Calculated properties

A neutral S vacancy (site 2 of 2) in Sc2GaAlS6 (R3) (30-atom cell) was studied in DFT-PBEsol, where its average displacement of first-nearest-neighbor atoms away from the defect site equals -0.102 Å and its maximum displacement of a host atom from its unrelaxed position equals 0.948 Å. Neutral Sb$_{\mathrm{Te}}$ in Li1 Sb1 Te2 (P-3m1) (36-atom cell) was studied in DFT-PBEsol, where its average displacement of first-nearest-neighbor atoms away from the defect site equals -0.040 Å and its maximum displacement of a host atom from its unrelaxed position equals 0.129 Å. Within DFT-PBEsol, a neutral N vacancy (site 2 of 2) in β-Ge3N4 (P63/m) (28-atom cell) is found to have an average displacement of first-nearest-neighbor atoms away from the defect site of -0.091 Å and a maximum displacement of a host atom from its unrelaxed position of 0.112 Å. A neutral Zn vacancy in MgZnO2 (Pmn21) (under +0.8% of biaxial strain in the (001) plane ({0001} on the underlying hexagonal axes), 32-atom cell) was studied in DFT-PBE, where its average displacement of first-nearest-neighbor atoms away from the defect site equals 0.239 Å and its maximum displacement of a host atom from its unrelaxed position equals 0.248 Å.